non-polar orthorhombic (Pbcn) HfO2 with Si on 6.25% of the cation sites and Ti on 6.25% of the cation sites, stress-free, one quasi-random Hf28Si2Ti2O64 cell / r2SCAN+rVV10 / mean Bader charge of Si: 3.31 e / mean Bader charge of Hf: 2.73 e / mean Bader charge of Ti: 2.38 e / mean Bader charge of O: -1.38 e
antipolar o-Hf0.5Zr0.5O2 (Pbca) with 6.25% of cation sites occupied by Si and 6.25% by Ce, stress-free, one quasi-random Hf14Zr14Si2Ce2O64 cell / r2SCAN+rVV10 / mean Bader charge of Si: 3.27 e / mean Bader charge of Hf: 2.73 e / mean Bader charge of Zr: 2.69 e / mean Bader charge of Ce: 2.41 e / mean Bader charge of O: -1.36 e